Calculated properties

r2SCAN predicts that a Sn2Co3S2(10-11) slab (R-3m) (terminated by a half layer of CoSn over S) has a specific surface energy of 1.03 J m⁻². r2SCAN predicts that a Pt2NiO6(10-10) slab (P-31m) (terminated by a half layer of NiO2 over PtO2) has a specific surface energy of 1.63 J m⁻².